Calculated properties

## reaction Si(CH3)3(N(C(CH3)(NCH3))(CH3))* → Me-amd* + Si(CH3)3* on Ir(111), Me-amd: N,N'-dimethylacetamidinate
RPBE//rev-vdW-DF2 results
remark: the reactant is unbound in this method, so this means little
transition-state energy relative to the adsorbed reactant: 0.78 eV

## the reaction SiHCl3* → SiCl3* + H* on Mo(111)
optB88-vdW//rev-vdW-DF2 results
remark: the same calculation in rev-vdW-DF2 missed its lab check; it probably has a faster way to split; the saddle is mainly another motion than the bond's breaking; further bonds break past the saddle
transition-state energy relative to the adsorbed reactant: 0.02 eV
transition-state energy relative to the gas-phase reactant: -0.75 eV

## Ru(C<sub>2</sub>H<sub>5</sub>)(ads) → Ru(ads) + C<sub>2</sub>H<sub>5</sub>(ads) on Ru(10-11)
RPBE//rev-vdW-DF2 results
remark: an earlier saddle may be higher
transition-state energy relative to the adsorbed reactant: 0.85 eV

## elementary step SiBrI<sub>2</sub>* + * → SiI<sub>2</sub>* + Br* on Mo<sub>3</sub>Si(110) with Si termination
r2SCAN+rVV10//rev-vdW-DF2 results
remark: the same calculation in rev-vdW-DF2 missed its lab check
transition-state energy relative to the adsorbed reactant: 0.46 eV

## the reaction Ni(CH2CHCH2)(Cp)* → Ni(CH2CHCH)(Cp)* + H* on Al/Ni-terminated NiAl(110)
rev-vdW-DF2 results
remark: this method missed its lab check
transition-state energy relative to the adsorbed reactant: 0.97 eV
transition-state energy relative to the gas-phase reactant: 0.36 eV

## dissociation of adsorbed Mo(NH)Cl<sub>4</sub> into adsorbed Mo(NH)Cl<sub>3</sub> and Cl on Mo/N-terminated β-Mo<sub>2</sub>N(001)
rev-vdW-DF2 results
remark: this method missed its lab check
transition-state energy relative to the adsorbed reactant: 0.22 eV

## elementary step SiCl<sub>2</sub>I<sub>2</sub>* + * → SiCl<sub>2</sub>I* + I* on NbSi<sub>2</sub>(10-12) with Si termination
optB88-vdW//rev-vdW-DF2 results
remark: the same calculation in rev-vdW-DF2 missed its lab check; the saddle is mainly another motion than the bond's breaking
transition-state energy relative to the adsorbed reactant: 0.18 eV
transition-state energy relative to the gas-phase reactant: -0.57 eV

## the reaction AlH2(N(CH3)2)* → AlH2* + N(CH3)2* on Al-terminated θ-CuAl2(001)
r2SCAN+rVV10//rev-vdW-DF2 results
remark: the same calculation in rev-vdW-DF2 missed its lab check
transition-state energy relative to the adsorbed reactant: 1.11 eV
transition-state energy relative to the gas-phase reactant: -1.46 eV

## Al(CH<sub>3</sub>)Br* ⟶ Al(CH<sub>3</sub>)* + Br* at the Al-terminated (110) facet of γ-phase TiAl
optB88-vdW//rev-vdW-DF2 results
remark: the same calculation in rev-vdW-DF2 missed its lab check
transition-state energy relative to the adsorbed reactant: 0.07 eV

## the reaction chd* → cyclo[CH2CHCHCHCHCH]* + H* on Si-terminated C49-TiSi2(021) (axes a < c < b), chd: 1,3-cyclohexadiene
r2SCAN+rVV10//rev-vdW-DF2 results
remark: the same calculation in rev-vdW-DF2 missed its lab check
transition-state energy relative to the adsorbed reactant: 1.06 eV
transition-state energy relative to the gas-phase reactant: -0.52 eV

## the reaction CN* → C* + N* on Al-terminated Al3Ti(110)
r2SCAN+rVV10//rev-vdW-DF2 results
remark: the same calculation in rev-vdW-DF2 missed its lab check
transition-state energy relative to the adsorbed reactant: 1.03 eV

## splitting of CH<sub>2</sub>C(C)CH<sub>2</sub>* into CH<sub>2</sub>CC* and CH<sub>2</sub>* on the Al<sub>3</sub>Ta(110) surface with aluminum as the outermost layer
RPBE//rev-vdW-DF2 results
transition-state energy relative to the adsorbed reactant: 1.47 eV